Computed values

Within HSE12s, the (001) surface of SrRh2As2 [P21/c] (16.7 Å film) is found to have an electron work function of 4.30 eV.
Within DFT-HSE06, a neutral Te vacancy defect (site 2 of 4) in MgCd₂SeTe₂ [Cm] (36-atom supercell) is found to have a calculated maximum gap around the Fermi energy of 2.055 eV and a calculated HOMO-LUMO gap of 2.055 eV.